Calculated properties

We ran a mean-field microkinetic model on rev-vdW-DF2 (worse than guessing on published processes) on thermal ALD of Ru on Ru(10-11) from Ru(cymene)(chd), then O3 (doses: 10 Pa for 2 s then 100 Pa for 10 s, with 5 s purges, chd: 1,3-cyclohexadiene, cymene: p-cymene) (remark: this model missed its lab check; the model has no sink for the precursor's carbon, so any that stays limits growth; no sign that the precursor is stable; saturation is unsure, as dense layers rebuild the surface; rests on which adsorbates are assumed to crowd each other; the precursor may go on decomposing, so the real window may end far lower; the film may be impure) and found that its maximum deposition temperature within the ALD window, scanned from 50 to 400 °C is 400 °C.